First-principles data

Compound  System  Method  Remark  Result
NH₃ adsorbed on the Ru(0001) surface precovered with 13.8 × 10^14 O atoms/cm²  supercell area of 1.02 nm²  r2SCAN+rVV10//rev-vdW-DF2  the same calculation in rev-vdW-DF2 missed its lab check on clean surfaces  adsorption energy (negative if bound) -0.89 eV; change in adsorption energy from the clean surface (positive if weaker) 0.41 eV
Al(C2H5)3 adsorbed on Al-terminated RuAl(100) precovered with 2.5 Me-amd per nm²  1.61 nm² cell, Me-amd: N,N'-dimethylacetamidinate  r2SCAN+rVV10//rev-vdW-DF2  the same calculation in rev-vdW-DF2 missed its lab check on clean surfaces  adsorption energy (negative if bound) -1.28 eV
N₂O(ads) on Ir(111) precovered with cyclopentadienyl (Cp) groups at 1.9 per nm²  supercell area of 1.61 nm²  r2SCAN+rVV10//rev-vdW-DF2  the same calculation in rev-vdW-DF2 missed its lab check on clean surfaces; the layer rearranges into a lower form than its reference  adsorption energy (negative if bound) -1.04 eV
N2H4 adsorbed on Mo(321) precovered with 1.2 C6H6 per nm²  1.67 nm² cell  r2SCAN+rVV10//rev-vdW-DF2  the same calculation in rev-vdW-DF2 missed its lab check on clean surfaces  adsorption energy (negative if bound) -1.88 eV